Computed values

| Crystal | Symmetry | Theory | Result |
|---|---|---|---|
| Rb2NaAlSb2 | Ibam | r2SCAN+rVV10 | hole effective mass along [001] 0.88 mₑ; m_h* (∥ a) 1.9 mₑ; b-axis hole mass m_h,b 15 mₑ |
| Na2Fe(AsO4)(CO3) | P2_1/m | r2SCAN+U | hole effective mass at 7° from the normal to the bc plane 20 mₑ |
| C5H6O2S3Se | P21/c | r2SCAN+rVV10 | b-axis hole mass m_h,b 9.9 mₑ; hole effective mass along [001] 43 mₑ |
| SrYPuO6 | P-31c | r2SCAN | basal-plane hole effective mass 9.3 mₑ; hole effective mass along [001] 2.6 mₑ |
| Pb6LaO7Cl | C2/m | r2SCAN+rVV10 | b-axis hole mass m_h,b 1.4 mₑ; m_h* (8° from a) 6.0 mₑ; effective mass of holes at 8° to the ab-plane normal 11 mₑ |
| Ni3OF5 | P2/m | r2SCAN+U | b-axis hole mass m_h,b 1.2 mₑ |
| Na2CeNpBr8 | P-1 | r2SCAN+U | m*_h (4° off [110]) 11 mₑ |
| Ag2Ga2SeS3 | C2 | r2SCAN | hole effective mass at 29° from the normal to the bc plane 0.48 mₑ; b-axis hole mass m_h,b 1.2 mₑ; hole effective mass m_h* at 29° from [001] 1.6 mₑ |
| K3HgNi2F9 | P-3m1 | r2SCAN+U | basal-plane hole effective mass 4.6 mₑ; hole effective mass along [001] 4.6 mₑ |
| LiBaCoF6 | P2_1/c | r2SCAN+U | b-axis hole mass m_h,b 32 mₑ; m_h* (2° from a) 35 mₑ |
| KSrMnBr5 | C2/c | r2SCAN+U+rVV10 | m*_h (4° off [101]) 2.0 mₑ; m*_h (2° off [10−1]) 3.9 mₑ; b-axis hole mass m_h,b 4.0 mₑ |
| C10H10Cl2N6O2Zn | P21/m | r2SCAN+rVV10 | hole effective mass m_h* at 3° from [001] 1.8 mₑ; b-axis hole mass m_h,b 46 mₑ; hole effective mass at 3° from the normal to the bc plane 48 mₑ |
| Mg2CoV2O8 | Cmce | r2SCAN+U | m_h* (∥ a) 2.0 mₑ; hole effective mass along [001] 3.3 mₑ |
| MgGa2Br4 | C2/m | r2SCAN+rVV10 | hole effective mass m_h* at 19° from [001] 1.3 mₑ; hole effective mass at 19° from the normal to the bc plane 2.3 mₑ; b-axis hole mass m_h,b 3.9 mₑ |
| AuInS2 | Pccm | r2SCAN+rVV10 | hole effective mass along [001] 0.38 mₑ; m_h* (∥ a) 0.54 mₑ; b-axis hole mass m_h,b 0.85 mₑ |
| US4Cl | P-1 | r2SCAN+rVV10 | m_h* (∥ a) 1.2 mₑ |